Sr6P3F (Cmc21) was studied in r2SCAN+rVV10, where its J_s equals 0.067 T and its spin polarization of the density of states at the Fermi level equals 72 %. Zr2Ni2Zn (Immm) was studied in r2SCAN, where its electric field gradient V_zz at Zr equals 2.38 ×10²¹ V/m², its asymmetry parameter of the electric field gradient at Zr equals 0.80, its Zr quadrupolar coupling constant C_Q (absolute value) equals 10.1 MHz, its highest-frequency Zr NQR line equals 2.77 MHz, its electric field gradient V_zz at Ni equals 3.84 ×10²¹ V/m² and its asymmetry parameter of the electric field gradient at Ni equals 0.72. SrAg2F6 (Cmcm) was studied in r2SCAN, where its formation energy per atom equals -2.2 eV/atom. Within r2SCAN, Rh4IrPd (P4/mmm) is found to have an interband ε_2 at 0.5 eV of 206, an interband ε_2 at 0.75 eV of 92, an interband ε_2 at 1 eV of 62, an interband ε_2 at 1.25 eV of 51, an interband ε_2 at 1.5 eV of 41 and an interband ε_2 at 2 eV of 28. Within r2SCAN, Zr2CAs (P63/mmc) is found to have an occupied As 4p band centre relative to E_F of -2.92 eV. Within r2SCAN, PaCuGe (P-6m2) is found to have a plasma frequency ω_p of 0.83 eV, a root-mean-square Fermi velocity of 1.40 ×10⁵ m/s, a ρλ of 106 ×10⁻¹⁶ Ω m², a minimum plasma frequency of 0.78 eV, a maximum plasma energy ħω_p of 0.85 eV and a figure of merit ρλ along the optimal transport axis of 105 ×10⁻¹⁶ Ω m². Within r2SCAN, CsRbBeF4 (P21/m) is found to have a shear modulus of 8.9 GPa, an elastic modulus (E) of 23.5 GPa, a Poisson's ratio (μ) of 0.33, a ρ_calc of 3.82 g/cc, an inverse volume compressibility of 20.8 GPa and a universal elastic anisotropy index of 1.3. Within r2SCAN+rVV10, C2H8NCl (P21/m) is found to have a formation energy per atom of -0.4 eV/atom. BaCaMg2Ge2 (P-3m1) was studied in r2SCAN, where its plasma frequency ω_p equals 1.45 eV, its root-mean-square Fermi velocity equals 4.80 ×10⁵ m/s, its ρλ equals 117 ×10⁻¹⁶ Ω m², its minimum plasma frequency equals 1.37 eV, its maximum plasma energy ħω_p equals 1.60 eV and its figure of merit ρλ along the optimal transport axis equals 105 ×10⁻¹⁶ Ω m². clinopyroxene CaMgGe2O6 was studied in r2SCAN, where its energy separation ΔE to the next valence band equals 0.27 eV. NaAg2InBr6 (R3) was studied in HSE06, where its theoretical minimum direct band gap equals 2.49 eV and its bandgap calculated with spin–orbit coupling (SOC) equals 2.47 eV. Tl3Y3HfS8 (R-3m) was studied in r2SCAN+rVV10, where its mean net atomic charge of Tl from Bader analysis equals 0.65 e, its mean net atomic charge of Y from Bader analysis equals 2.02 e, its mean net atomic charge of Hf from Bader analysis equals 2.27 e and its mean net atomic charge of S from Bader analysis equals -1.28 e.